Calculations on B2 TaMo(110) surface (13.6 Å thin film) with DFT (PBEsol) yield a ⟨d_NN⟩ of 2.729 Å, a vertical distance between the film's topmost and bottommost nuclei of 11.23 Å and a shortest interatomic distance of 2.692 Å.

Calculations on Cu(111) surface (12.4 Å thin film) with DFT (PBEsol) yield a ⟨d_NN⟩ of 2.522 Å, a vertical distance between the film's topmost and bottommost nuclei of 10.29 Å and a shortest interatomic distance of 2.520 Å.

Calculations on a (0001)-cut slab of GaAlO3 (~9 Å thick, outermost Ga replaced by Y) with DFT (PBE) yield a ⟨d_NN⟩ of 1.899 Å, a vertical distance between the top and bottom atoms of 8.101 Å and a substituent–host nearest-neighbor distance in the film of 2.044 Å.

Calculations on a (001)-cut slab of MnP (~9 Å thick, outermost P replaced by As) with DFT (PBE) yield a ⟨d_NN⟩ of 2.299 Å, a vertical distance between the top and bottom atoms of 8.469 Å and a substituent–host nearest-neighbor distance in the film of 2.465 Å.

With DFT (PBEsol), we obtain for CaC2-II(010) surface (4.1 Å thin film) a ⟨d_NN⟩ of 1.648 Å, a vertical distance between the film's topmost and bottommost nuclei of 2.960 Å and a shortest interatomic distance of 1.259 Å.

Calculations on the (10-10) surface of Hf2ZrC3 in P-3m1 (8.5 Å film) with DFT (PBEsol) yield a ⟨d_NN⟩ of 2.187 Å, a vertical distance between the film's topmost and bottommost nuclei of 7.158 Å and a shortest interatomic distance of 2.124 Å.

Calculations on NaPF6(001) surface in Fm-3m, #225 (11.7 Å thin film) with DFT (PBEsol) yield a ⟨d_NN⟩ of 1.703 Å, a vertical distance between the film's topmost and bottommost nuclei of 11.18 Å and a shortest interatomic distance of 1.597 Å.

Calculations on InGaAlAs3(11-20) surface in P3m1, #156 (6.2 Å thin film) with DFT (PBE) yield a ⟨d_NN⟩ of 2.505 Å, a vertical distance between the film's topmost and bottommost nuclei of 4.921 Å and a shortest interatomic distance of 2.454 Å.

With DFT (PBE), we obtain for hcp Hf(10-10) surface (16.6 Å thin film) a ⟨d_NN⟩ of 3.104 Å, a vertical distance between the film's topmost and bottommost nuclei of 14.56 Å and a shortest interatomic distance of 3.083 Å.

With DFT (LDA), we obtain for Fe2CoNi(110) surface in P4/mmm, #123 (4.0 Å thin film) a ⟨d_NN⟩ of 2.319 Å, a vertical distance between the film's topmost and bottommost nuclei of 2.171 Å and a shortest interatomic distance of 2.308 Å.

Calculations on PdNiSi2(100) surface in P2_1, #4 (9.1 Å thin film) with DFT (PBE) yield a ⟨d_NN⟩ of 2.372 Å, a vertical distance between the film's topmost and bottommost nuclei of 8.116 Å and a shortest interatomic distance of 2.337 Å.

Calculations on GaAl4P4As(010) surface in Cm, #8 (5.9 Å thin film) with DFT (PBE) yield a ⟨d_NN⟩ of 2.367 Å, a vertical distance between the film's topmost and bottommost nuclei of 4.556 Å and a shortest interatomic distance of 2.333 Å.

With DFT (r2SCAN), we obtain for ThRh2Si2(100) surface in I4/mmm, #139 (4.1 Å thin film) a ⟨d_NN⟩ of 2.438 Å, a vertical distance between the film's topmost and bottommost nuclei of 2.461 Å and a shortest interatomic distance of 2.333 Å.

With DFT (PBEsol), we obtain for ordered Zr0.5Ti0.5O2(010) surface in P2_1/m, #11 (5.4 Å thin film) a ⟨d_NN⟩ of 1.865 Å, a vertical distance between the film's topmost and bottommost nuclei of 4.958 Å and a shortest interatomic distance of 1.793 Å.

With DFT (PBEsol), we obtain for the (110) surface of zinc-blende ZnS in F-43m (5.7 Å film) a ⟨d_NN⟩ of 2.268 Å, a vertical distance between the film's topmost and bottommost nuclei of 4.044 Å and a shortest interatomic distance of 2.245 Å.

With DFT (PBE), we obtain for Ag2S(010) surface in Cmcm, #63 (7.4 Å thin film) a ⟨d_NN⟩ of 2.408 Å, a vertical distance between the film's topmost and bottommost nuclei of 6.519 Å and a shortest interatomic distance of 2.394 Å.